First-principles data

Within hybrid DFT (HSE06), silver antimony telluride (AgSbTe2) in R3m, no. 160 is found to have a theoretical smallest direct band-gap energy Eg,dir of 1.11 eV. Within hybrid DFT (HSE06), Rb5TaTl2As4 in Pnma is found to have a theoretical smallest direct band-gap energy Eg,dir of 2.11 eV. Within hybrid DFT (HSE06), rubidium germanium iodide (RbGeI3) in Pna2_1, no. 33 is found to have a theoretical smallest direct band-gap energy Eg,dir of 1.96 eV. Within hybrid DFT (HSE06), K3LiSi4 in Pnma, no. 62 is found to have a theoretical smallest direct band-gap energy Eg,dir of 2.03 eV. Cs2NaInBi2 in Ibam, no. 72 was studied in hybrid DFT (HSE06), where its theoretical smallest direct band-gap energy Eg,dir equals 0.88 eV. Within r2SCAN+U, NiTiSi2O7 in P1, no. 1 is found to have a theoretical smallest direct band-gap energy Eg,dir of 3.72 eV. InSeBr in P21/c was studied in HSE06+D3, where its theoretical smallest direct band-gap energy Eg,dir equals 2.69 eV, its theoretical fundamental gap including spin–orbit effects equals 2.64 eV, its volumetric mass density equals 5.56 g/cm³ and its formation energy with respect to competing phases equals -23 meV/atom. Experiment gives InSeBr (CdCl2 type, R-3m) a density of 5.11 g/cm³ (experimental density, not X-ray). Within hybrid DFT (HSE06), Pb2ZrO6 in Pbcn, no. 60 is found to have a theoretical smallest direct band-gap energy Eg,dir of 2.32 eV, a volumetric mass density of 8.45 g/cm³ and a formation energy with respect to competing phases of 28 meV/atom. Within HSE06+D3, NaIn2GaSe3 in Pnnm, no. 58 is found to have a theoretical smallest direct band-gap energy Eg,dir of 1.44 eV, a theoretical fundamental gap including spin–orbit effects of 1.36 eV, a volumetric mass density of 5.48 g/cm³ and a formation energy with respect to competing phases of 21 meV/atom. HgZn3BeSe5 in P1, no. 1 was studied in hybrid DFT (HSE06), where its theoretical smallest direct band-gap energy Eg,dir equals 2.19 eV and its theoretical fundamental gap including spin–orbit effects equals 2.06 eV. Within hybrid DFT (HSE06), Cs3InSb2 in Ibam, no. 72 is found to have a theoretical smallest direct band-gap energy Eg,dir of 1.26 eV and a theoretical fundamental gap including spin–orbit effects of 1.16 eV. Within hybrid DFT (HSE06), gallium nitride (GaN) in P3m1, no. 156 is found to have a theoretical smallest direct band-gap energy Eg,dir of 2.47 eV, a volumetric mass density of 5.94 g/cm³ and a formation energy with respect to competing phases of 330 meV/atom. In the lab, GaN (wurtzite, P63mc) shows a band gap of 3.5 eV (300 K) and a density of 6.1 g/cm³ (300 K). NaCl-type cadmium selenide was studied in r2SCANh, where its theoretical smallest direct band-gap energy Eg,dir equals 2.06 eV, its theoretical fundamental gap including spin–orbit effects equals 0.46 eV, its volumetric mass density equals 6.95 g/cm³ and its formation energy with respect to competing phases equals 113 meV/atom. Experimentally, CdSe (P63mc) has a band gap of 1.8 eV (295 K). Experimentally, CdSe (hexagonal (α)) has a band gap of 1.7 eV (direct). Experimentally, CdSe (wurtzite, P63mc) has a density of 5.6738 g/cm³ (298 K, X-ray density). Within hybrid DFT (HSE06), yttrium oxyorthogermanate (Y2GeO5) in C2/c, no. 15 is found to have a theoretical smallest direct band-gap energy Eg,dir of 5.87 eV, a volumetric mass density of 4.82 g/cm³ and a formation energy with respect to competing phases of -14 meV/atom. Experimentally, Y2GeO5 (phase not stated) has a density of 4.83 g/cm³. Within hybrid DFT (HSE06), Y2O2Se in I4/mmm is found to have a theoretical smallest direct band-gap energy Eg,dir of 3.46 eV. Within hybrid DFT (HSE06), CaLu2Mg2Ti3O12 in I4_1/acd, no. 142 is found to have a theoretical smallest direct band-gap energy Eg,dir of 5.13 eV.